{"compound": "Zn0.25Cd0.75Se/MgSe0.875Te0.125 on Zn0.25Cd0.75Se(001)", "method": "HSE06 with spin–orbit coupling", "CBM of MgSe0.875Te0.125 relative to Zn0.25Cd0.75Se [eV]": 1.10, "VBM of Zn0.25Cd0.75Se relative to MgSe0.875Te0.125 [eV]": 0.446, "calculated band gap of Zn0.25Cd0.75Se [eV]": 1.54, "calculated band gap of MgSe0.875Te0.125 [eV]": 3.08}
{"compound": "interface of InAs with Al0.1875Ga0.8125As0.125Sb0.875, pseudomorphic on InAs(001)", "method": "HSE06 with spin–orbit coupling", "CBM of Al0.1875Ga0.8125As0.125Sb0.875 relative to InAs [eV]": 0.898, "VBM of InAs relative to Al0.1875Ga0.8125As0.125Sb0.875 [eV]": -0.461, "calculated band gap of InAs [eV]": 0.300, "calculated band gap of Al0.1875Ga0.8125As0.125Sb0.875 [eV]": 0.737}